Computed values

## PbSrCl4 (space group R-3m, #166), (11-20)-oriented surface, thickness t = 5.0 Å
PBE results
theoretical band gap: 4.08 eV

## Na2S (space group Fm-3m, #225), (110)-oriented surface, thickness t = 20.3 Å
PBE results
electron affinity: 2.20 eV

## Ge2SiN4 (space group Cc, #9), neutral missing germanium atom (VGe) (site 1 of 2), 28-atom supercell, referenced to the pure elements
PBE results
formation energy: 7.82 eV

## diamond-cubic Ge, (111)-oriented surface, 6.7 Å film with H-terminated surfaces
r²SCAN results
electron affinity: 4.00 eV

## PbCa2SrO (space group P4/mmm, #123)
MACE-MPA-0 (machine-learned potential) results
shear modulus (Hill average): 36.57 GPa
Young's modulus (Hill average): 88.19 GPa
highest zone-centre vibration of the computed cell: 260.8 cm⁻¹
Poisson's ratio (Hill average): 0.206
longitudinal speed of sound in a polycrystal: 4.369 km/s
transverse speed of sound in a polycrystal: 2.659 km/s

## V4NbSi3 (space group I4/mcm, #140)
PET-MAD-S 1.6 (machine-learned potential) results
formation energy: -0.55 eV/atom

## TiBeB (space group P-6m2, #187), (11-20)-oriented surface, thickness t = 4.9 Å
PBE results
mean distance to the nearest neighbour: 1.992 Å
distance between the film's outermost nuclei: 3.361 Å
shortest distance between two atoms: 1.794 Å

## NbMnC2 (space group P63/mmc, #194), (10-10)-oriented surface, thickness t = 4.9 Å
MACE-MPA-0 (machine-learned potential) results
surface energy: 1.56 J/m2